clean C54-TiSi2(001) surface, reaction Hf(NMe2)4 → C8H23HfN4* + H* (by C-H scission; Hf(NMe2)4 = tetrakis(dimethylamido)hafnium), 1.57 nm² cell by rev-vdW-DF2//r2SCAN+rVV10 (remark: r2SCAN+rVV10 missed its lab check on barriers; the slab has a lower form) → activation barrier from the adsorbed state 0.94 eV, ΔETS (vs. separated reactants) -2.25 eV
dangling bond on an As atom back-bonded to one As, one Ga and one In, near the interface between Al2O3 and In0.5Ga0.5As(001) terminated by As, 1.4 Å into the In0.5Ga0.5As from interface 2, the lower As-terminated (001) face of In0.5Ga0.5As against Al2O3, total charge 0, reaction: among the atoms of As• + HCl, a step that breaks As-H and forms As-H by LC-ωPBE (remark: one path at one site in one model; the dangling bond's spin starts on another atom; not checked against measurements) → reaction energy ΔEr (EFS − EIS) -0.01 eV
AlN, C_N, charge -1, no free-carrier scattering, 1e20 defects/cm³, averaged over directions by PBEsol (partly with r2SCAN force constants) + T-matrix and Boltzmann transport (remark: the same calculation in r2SCAN missed its lab check on dopants that give free carriers; the defect's scattering is probably a little low; the change in the bonds probably reaches beyond the atoms calculated) → LTC at room temperature with the defect modelled solely by changes in interatomic force constants 267 W m⁻¹ K⁻¹
bare amorphous HfO2 surface, etch step *HfF + HF(g) → *HfF-F + H (on 1 O) (HF splitting its H-F bond; once the site has reacted with 1 HF), 1.19 nm² cell by HSE06-D3(BJ)//r2SCAN+rVV10 (remark: not checked against measurements; one patch of a glass that a learned potential made) → E_ads of the reactant prior to reaction (more negative = stronger binding) -0.52 eV, ΔE_rxn (separated reactants → product) -0.37 eV
CH3C(O)NCH + O → CH3C(O)NC + OH reaction with all species adsorbed on Co(0001) by RPBE//rev-vdW-DF2 (remark: not checked against measurements) → reaction energy at infinite separation of the adsorbed species -0.20 eV
one added water molecule (whole or as two hydroxyls) in amorphous Ga-Zn oxide (Ga:Zn = 5:1), at a site beside a void where it rests at charge 0 as two hydroxyls, with O bonded to Ga at 1.93 Å, Ga at 2.11 Å, Ga at 2.11 Å, and O bonded to Ga at 1.93 Å, Ga at 1.97 Å, Fermi level at the conduction band minimum, against water vapour by r²SCAN (remark: a learned potential made the glass; not checked against measurements, and a related check on crystals missed; without dispersion; one site in one model) → formation energy of the defect in the 0 charge state -0.87 eV
sapphire (Al2O3), C_Al-O_i pair, charge -1, atom: Al with 6 O at 1.82 to 2.20 Å, 3.2 Å from the defect by r²SCAN → Al Bader charge q (ground state) 2.51 e, Δq_Bader(Al) relative to the pristine bulk 0.00 e
the gas-phase dissociative electron attachment e⁻ + CoCl → Co + Cl⁻ by ωB97M-V//ωB97X-D3(BJ) (remark: not checked against measurements; the double hybrid and the other functionals disagree) → 0 K thermochemical threshold energy 0.57 eV
gaseous Me2S, name: dimethyl sulfide by binary-encounter-Bethe (BEB) theory on Hartree-Fock orbitals with an ωB97M-V threshold (remark: not checked against measurements) → total electron ionization cross section at 70 eV 9.73 Å², total electron ionization cross section at 100 eV 9.29 Å², total electron ionization cross section at 200 eV 7.15 Å², total electron ionization cross section at 500 eV 4.09 Å², total electron ionization cross section at 1000 eV 2.45 Å²
amorphous In-Zn-O with In:Zn = 1:5, O atom (bonded to 1 In and 3 Zn at 2.01 to 2.15 Å), defect-free, quenched sample 2 by r2SCAN with semicore states (remark: such values missed their lab check; a learned potential made the glass) → NQCC C_Q for ¹⁷O -1.37 MHz
CHC(CF3)O_ads on ruthenium (0001) by r2SCAN+rVV10//rev-vdW-DF2 (remark: the same calculation in rev-vdW-DF2 missed its lab check) → reaction energy of formation from gaseous CH4, H2O, HF and H2 4.43 eV
amorphous Zr2Al2O7, reaction Al-O + HF → Al-F + H-O of one molecule with one Al-O bond, at one 1.78 Å bond picked as typical, with the attacked Al bonded to 5 O, and the leaving O to 2 Al and 1 Zr at angles of 95° and 136° to the bond by r2SCAN+rVV10 (remark: this method missed its lab check on reaction energies; a learned potential made the glass; other bonds change too; the search is unsure in glasses with a metal; the molecule falls apart with no barrier; the attacked bond doesn't fully break; includes a lasting rearrangement of the glass) → reaction Gibbs energy at 25 °C and 1 bar partial pressure of each gas 0.15 eV, reaction Gibbs energy at 400 °C and 1 bar partial pressure of each gas 0.77 eV, reaction Gibbs energy at 900 °C and 1 bar partial pressure of each gas 1.57 eV
one H2O molecule on free-standing graphene with a divacancy whose 4 rim atoms are replaced by O by rev-vdW-DF2 on r2SCAN+rVV10 geometries (remark: r2SCAN+rVV10 missed its lab check on the few such cases measured) → physisorption binding energy Eb (negative for a bound state) -0.227 eV
gaseous methoxytrimethylsilane (SiMe3(OMe)), C atom (bonded to 3 H and O), isolated molecule by r2SCAN ΔSCF on r2SCAN+rVV10 geometries → C 1s binding energy (referenced to the vacuum level, calibrated to one measured line) 292.14 eV, XPS chemical shift of C 1s vs. C bonded to 4 H in CH4(g) 1.30 eV, initial-state contribution to the C 1s core-level shift relative to C bonded to 4 H in gas-phase CH4 1.73 eV, final-state relaxation contribution to the C 1s chemical shift from carbon bonded to 4 hydrogen atoms in the free CH4 molecule -0.43 eV
SiO2 (amorphous, Si:OH = 6:1, model formula Si36O75H6), reaction Si-O + H2 → Si-H + H-O of one molecule with one Si-O bond, at one 1.61 Å bond picked as typical, with the attacked Si bonded to 4 O, and the leaving O to 2 Si at an angle of 134° to the bond by rev-vdW-DF2 on r2SCAN+rVV10 geometries (remark: not checked against measurements; the glass is a bond-switching model) → energy of the molecular precursor state relative to the gas-phase molecule plus the empty glass -0.15 eV
an isolated pair of neutral Sc and In atoms, lowest electronic state found, head-on collision, by centre-of-mass energy by scalar-relativistic r2SCAN (remark: not checked against measurements) → distance of closest approach at 1 eV 2.138 Å, distance of closest approach at 3 eV 1.968 Å, distance of closest approach at 10 eV 1.700 Å, distance of closest approach at 30 eV 1.416 Å, distance of closest approach at 100 eV 1.101 Å, distance of closest approach at 300 eV 0.835 Å
amorphous In-Ga-Zn oxide (In:Ga:Zn = 10:1:1), In atom (bonded to 6 O at 2.12 to 2.21 Å), defect-free, quenched sample 3 by LAK on r2SCAN geometries (remark: such values missed their lab check, which had only other elements; a learned potential made the glass) → nuclear quadrupole interaction constant C_Q(¹¹⁵In) 72 MHz
dissociation of adsorbed CCN into C2* and N* on Si-terminated t-MoSi2(112) (tetragonal) by RPBE//rev-vdW-DF2 (remark: a much lower path may exist) → activation barrier relative to the adsorbed reactant 2.09 eV
freestanding (011)-oriented ZrO2 thin film 8 cation layers thick, cut from the ferroelectric orthorhombic Pca2_1 phase, polar axis c, with 3 HF taken up on each face per 38 Å² cell by LDA on r2SCAN+rVV10 geometries (remark: not checked against measurements) → energy of the parent bulk crystal relative to the bulk monoclinic (P21/c) phase 40.1 meV per cation
Hf(OiPr)4 adsorbed on Si(100)-(2×1), with one H on each dimer atom, coverage 0.42 per nm², intact by rev-vdW-DF2//r2SCAN+rVV10 (remark: not checked against measurements; counts from the monomer, though the vapour can be largely dimers) → adsorption energy (negative if bound) -0.73 eV
methylated a-SiO2 (SiOCH model) with 2.8 Si-CH3 and 1.4 OH per nm², MoF6 adsorbed, 1.45 nm² cell by ωB97M-V//r2SCAN+rVV10 (remark: not checked against measurements; one patch of a glass that a learned potential made; the slab may have a lower form) → adsorption energy of the intact molecule, negative when bound -0.49 eV
Si dangling bond back-bonded to three O atoms near the Si(001)/SiO2 interface, model 2, 2.6 Å into the amorphous SiO2 from interface 1, total charge 0, reaction: Si• + NH3 → Si-NH2 + H by RPBE + transition-state theory with a kT/h prefactor (remark: one path at one site in one model; the released atom ends up bonded, not free; an end point may not be fully relaxed; a higher saddle may be missing; more than one step, with one saddle converged; not checked against measurements) → log10 kf (kf in s⁻¹, ZPE-corrected) at 125 °C 3.7, log10 kf (kf in s⁻¹, ZPE-corrected) at 400 °C 7.7
zb-Al0.67Sc0.33N:Ga with Ga on 25% of cation sites, stress-free, one quasi-random Al20Sc16Ga12N48 cell by HSE06 on r2SCAN+rVV10 geometries (remark: not checked against measurements) → ΔE relative to wurtzite 89.6 meV per formula unit
oxygen vacancy in amorphous mixed In–Zn oxide, metal ratio In:Zn = 1:1, mean over sites by HSE06 (relaxed in HSE06) + transition-state theory with r2SCAN prefactors (remark: a learned potential made the glass; not checked against measurements) → log10 of the vacancy hop rate (s⁻¹), lowest-barrier hop, charge state +2, 100 °C 4.7, log10 of the vacancy hop rate (s⁻¹), lowest-barrier hop, charge state +2, 250 °C 6.9, log10 of the vacancy hop rate (s⁻¹), lowest-barrier hop, charge state +2, 400 °C 8.3